{"compound": "Li and Si co-doped wurtzite AlN (8.33% and 16.7% of cation sites, respectively)", "system": "stress-free, single Al₃₆Si₈Li₄N₄₈ special quasirandom structure, collective polarization reversal through the hexagonal-BN-like intermediate", "method": "HSE06 on r²SCAN+rVV10 geometries", "theoretical energy band gap (at the transition state) [eV]": 3.80}
{"compound": "tetragonal (P42/nmc) Hf₀.₅Zr₀.₅O₂ with Se on 1.56% of the anion sites", "system": "fully relaxed Hf₁₆Zr₁₆O₆₃Se supercell, one special quasi-random structure", "method": "HSE06 on r²SCAN+rVV10 geometries", "remark": "not checked against measurements; the tetragonal cell is distorted, and is tetragonal only on average", "theoretical energy band gap (counting any defect levels) [eV]": 4.62}
{"compound": "zinc blende AlN co-doped with 4.17% B and 4.17% Gd on the cation sites", "system": "fully relaxed Al₄₄B₂Gd₂N₄₈ supercell, one special quasi-random structure", "method": "HSE06 on r²SCAN+rVV10 geometries", "remark": "this method missed its lab check; 4f levels left out", "theoretical energy band gap (counting any defect levels) [eV]": 4.14}
{"compound": "antipolar orthorhombic (Pbca) HfO₂ co-doped with 6.25 cat.% Sr and 12.5 cat.% Nb", "system": "fully relaxed Hf₂₆Nb₄Sr₂O₆₄ supercell, one special quasi-random structure", "method": "r2SCAN", "remark": "not checked against measurements", "theoretical energy band gap (counting any defect levels) [eV]": 2.80}
{"compound": "polar orthorhombic (Pca21) Hf₀.₅Zr₀.₅O₂ with C on 1.56% of the anion sites and compensating vacancies on 1.56% of the O sites", "system": "fully relaxed Hf₁₆Zr₁₆CO₆₂ supercell, one special quasi-random structure", "method": "HSE06 on r²SCAN+rVV10 geometries", "remark": "not checked against measurements", "theoretical energy band gap (counting any defect levels) [eV]": 3.70}
{"compound": "Eu-substituted polar orthorhombic Hf₀.₅Zr₀.₅O₂ with Eu on 12.5% of cation sites and 3.12% of the O sites vacant to compensate it", "system": "fully relaxed Hf₁₄Zr₁₄Eu₄O₆₂ supercell, one special quasi-random structure", "method": "HSE06 on r²SCAN+rVV10 geometries", "remark": "not checked against measurements; 4f levels left out", "theoretical energy band gap (counting any defect levels) [eV]": 5.26}
{"compound": "SnSSe (Se/Sn/S, bottom to top) atop monolayer SnSe₂, AbC BaC stacking", "system": "site letters run upward, cations lowercase and anions uppercase, layers constrained to equal in-plane lattice constants", "method": "HSE06 on r²SCAN+rVV10 geometries", "remark": "not checked against measurements", "theoretical energy band gap [eV]": 1.32}
{"compound": "α-In₂Se₃-type monolayer of GaInSeTe₂ with Te-Ga-Se-In-Te stacking from the bottom", "system": "reversed form (fourfold metal above) on the polar form's lattice, polar form being the one with its fourfold metal below", "method": "HSE06 on r²SCAN+rVV10 geometries", "remark": "not checked against measurements; the reversed form is unstable", "theoretical energy band gap [eV]": 1.40}
{"compound": "AlN (wurtzite), Zr content 6.25% of cation sites, compensating cation vacancies 2.08% of cation sites", "system": "(0001)-oriented film at +1% epitaxial strain, biaxial, one Al₄₄Zr₃N₄₈ special quasirandom structure, uniform switching through the hexagonal layered (h-BN-type) phase", "method": "HSE06 on r²SCAN+rVV10 geometries", "theoretical energy band gap (at the transition state) [eV]": 3.65}
{"compound": "zinc blende ZnO co-doped with 16.7% Na and 16.7% Y on the cation sites", "system": "fully relaxed Zn₃₂Na₈Y₈O₄₈ supercell, one special quasi-random structure", "method": "HSE06 on r²SCAN+rVV10 geometries", "remark": "this method missed its lab check", "theoretical energy band gap (counting any defect levels) [eV]": 2.94}
{"compound": "an SnS-type monolayer of Sn2SeTe (Sn and Se above, Sn and Te below)", "system": "relaxed from a polar start", "method": "r2SCAN", "remark": "not checked against measurements", "theoretical energy band gap [eV]": 1.13}
{"compound": "La/Sb co-substituted anatase TiO₂ with 1 La and 1 Sb on the Ti sublattice per 16 f.u.", "system": "energetically preferred among sampled configurations, mechanically free, P1 structure", "method": "DD-PBE0 on r²SCAN+rVV10 geometries", "remark": "not checked against measurements; functionals give different space groups", "theoretical energy band gap [eV]": 3.60}
{"compound": "polar orthorhombic (Pca21) ZrO2 with Sn on 6.25% of the cation sites", "system": "(111) film at 0% biaxial strain, one quasi-random Zr30Sn2O64 cell, uniform polarization reversal with the polar and spacer layers swapping roles", "method": "HSE06 on r²SCAN+rVV10 geometries", "theoretical energy band gap (at the transition state) [eV]": 5.54}
{"compound": "polar orthorhombic (Pca21) HfO2 with Y on 12.5% of the cation sites and compensating vacancies on 3.12% of the O sites", "system": "(111) film at -2% biaxial strain, one quasi-random Hf28Y4O62 cell, lowest unconstrained path found for polarization reversal in 32 formula units", "method": "HSE06 on r²SCAN+rVV10 geometries", "theoretical energy band gap (at the transition state) [eV]": 4.95}
{"compound": "Ti-doped t-Hf₀.₇₅Zr₀.₂₅O₂ (P42/nmc, 3.12% Ti on cation sites)", "system": "fully relaxed Hf₂₃Zr₈TiO₆₄ supercell, one special quasi-random structure", "method": "r²SCAN+rVV10", "remark": "not checked against measurements", "theoretical energy band gap (counting any defect levels) [eV]": 3.93}
{"compound": "antipolar Pbca-Hf₀.₅Zr₀.₅O₂ with 3.12% of the host cations replaced by barium and 1.56% of the oxygen sites left vacant to compensate", "system": "Zr₁₆Hf₁₅BaO₆₃ SQS supercell, one configuration, matched to the polar phase's (111) plane at 0% biaxial strain, own lowest-energy orientation", "method": "LDA", "remark": "not checked against measurements", "theoretical energy band gap (counting any defect levels) [eV]": 3.89}
{"compound": "Mg/W co-doped orthorhombic Pbcn HfO₂ with 3.12% Mg and 3.12% W on the cation sites", "system": "fully relaxed Hf₃₀MgWO₆₄ supercell, one special quasi-random structure", "method": "HSE06 on r²SCAN+rVV10 geometries", "remark": "not checked against measurements", "theoretical energy band gap (counting any defect levels) [eV]": 4.38}
{"compound": "polar Pca2₁ ZrO₂ with cation-site fractions of 3.12% Ba and 6.25% Nb", "system": "cell relaxed to zero stress, single Zr₂₉Nb₂BaO₆₄ SQS, all units switched together through Pbcm, oxygen penetrating the cation planes", "method": "HSE06 on r²SCAN+rVV10 geometries", "theoretical energy band gap (at the transition state) [eV]": 4.56}
{"compound": "(Ca, Sn) co-doped layered hexagonal AlN with 4.17% Ca and 4.17% Sn on the cation sites, layers held flat", "system": "fully relaxed Al₄₄Ca₂Sn₂N₄₈ supercell, one special quasi-random structure", "method": "r2SCAN", "remark": "the same calculation in HSE06 missed its lab check", "theoretical energy band gap (counting any defect levels) [eV]": 3.06}
{"compound": "Al-substituted polar orthorhombic HfO₂ with Al on 12.5% of cation sites and 3.12% of the O sites vacant to compensate it", "system": "(111) film, -2% biaxial strain, Hf₂₈Al₄O₆₂ SQS cell, homogeneous polarization switching via Pbcm with O crossing the cation planes", "method": "HSE06 on r²SCAN+rVV10 geometries", "remark": "a more distorted form of the stress-free polar phase is lower", "theoretical energy band gap (at the transition state) [eV]": 4.88}
{"compound": "a 6-layer stack of BN in Ab Ca Ab Bc Ab Bc stacking", "system": "sites lettered from the bottom, anions in capitals", "method": "LDA", "remark": "not checked against measurements", "theoretical energy band gap [eV]": 4.05}
{"compound": "ZrO₂ in the tetragonal P42/nmc phase with 6.25% zinc and 6.25% molybdenum substitution on the cation sublattice", "system": "fully relaxed Zr₂₈Zn₂Mo₂O₆₄ supercell, one special quasi-random structure", "method": "HSE06 on r²SCAN+rVV10 geometries", "remark": "not checked against measurements; the tetragonal cell is distorted, and is tetragonal only on average", "theoretical energy band gap (counting any defect levels) [eV]": 3.42}
{"compound": "Sr and Sn co-doped wurtzite GaN (12.5% and 12.5% of cation sites, respectively)", "system": "zero pressure, single Ga₃₆Sr₆Sn₆N₄₈ SQS realization, lowest switching path found with all atoms free to move independently, 48 f.u.", "method": "HSE06 on r²SCAN+rVV10 geometries", "theoretical energy band gap (at the transition state) [eV]": 1.40}
{"compound": "HfO₂ in the tetragonal P42/nmc phase with 3.12% calcium and 3.12% tungsten substitution on the cation sublattice", "system": "fully relaxed Hf₃₀CaWO₆₄ supercell, one special quasi-random structure", "method": "HSE06 on r²SCAN+rVV10 geometries", "remark": "not checked against measurements", "theoretical energy band gap (counting any defect levels) [eV]": 4.14}
{"compound": "Mg-doped rock-salt BaO (2 Mg replacing Ba in 16 formula units)", "system": "SG Cm, 1 SQS cell, unstressed", "method": "HSE06 on r²SCAN+rVV10 geometries", "remark": "not checked against measurements", "theoretical energy band gap [eV]": 3.81}
{"compound": "wurtzite GaN with Zn on 25% of the cation sites and W on 8.33% of the cation sites", "system": "stress-free, one quasi-random Ga32Zn12W4N48 cell, uniform polarization reversal through the layered hexagonal structure", "method": "r²SCAN+rVV10", "remark": "an electronic state is unsure; a structure has almost no gap, so the k-mesh may be too coarse", "theoretical energy band gap (at the transition state) [eV]": 0.09}
{"compound": "antipolar orthorhombic (Pbca) ZrO₂ co-doped with 6.25 cat.% La and 3.12 cat.% W", "system": "fully relaxed Zr₂₉La₂WO₆₄ supercell, one special quasi-random structure", "method": "HSE06 on r²SCAN+rVV10 geometries", "remark": "not checked against measurements", "theoretical energy band gap (counting any defect levels) [eV]": 4.03}
{"compound": "wurtzite AlN with In on 12.5% of the cation sites and Y on 12.5% of the cation sites", "system": "stress-free, one quasi-random Al36In6Y6N48 cell, lowest unconstrained path found for polarization reversal in 48 formula units", "method": "HSE06 on r²SCAN+rVV10 geometries", "theoretical energy band gap (at the transition state) [eV]": 3.64}
{"compound": "perovskite CaTiO₃ supercell of 8 formula units with 1 Ca replaced by La and another 1 by Li", "system": "min-energy config. found, stress = 0, SG Pm", "method": "HSE06 on r²SCAN+rVV10 geometries", "remark": "not checked against measurements", "theoretical energy band gap [eV]": 4.08}
{"compound": "SnS-type PbGeSe₂ monolayer, GeSe side up and PbSe side down", "system": "polar input structure, geometry optimized", "method": "PBEsol", "remark": "not checked against measurements", "theoretical energy band gap [eV]": 0.99}
{"compound": "Zn-substituted BeO in the zinc blende structure, with a Zn cation site fraction of 8.33%", "system": "fully relaxed Be₄₄Zn₄O₄₈ supercell, one special quasi-random structure", "method": "HSE06 on r²SCAN+rVV10 geometries", "remark": "this method missed its lab check", "theoretical energy band gap (counting any defect levels) [eV]": 7.40}
{"compound": "bilayer of GaSe-type Ga2SSe (S-Ga-Ga-Se from the bottom) on GaSe in AbbA CaaC stacking", "system": "site letters run upward, cations lowercase and anions uppercase, layers constrained to equal in-plane lattice constants", "method": "HSE06 on r²SCAN+rVV10 geometries", "remark": "not checked against measurements", "theoretical energy band gap [eV]": 2.48}